OFR2 gives Mo6MgCd (Pm-3) (m/n superlattice, m = 1, n = 1) a computed band gap of 0.00 eV.

HSE06 predicts that Sb (I41/amd) has a computed band gap of 0.00 eV. Experimentally, Sb (amorphous) has a band gap of 0.1 eV.

BEEF-vdW predicts that VGeO2 (R-3m) has a computed band gap of 0.00 eV.

HSE12s gives Ir2Rh4Al3Ga3 (Pmmm) (m/n superlattice, m = 2, n = 2) a computed band gap of 0.00 eV.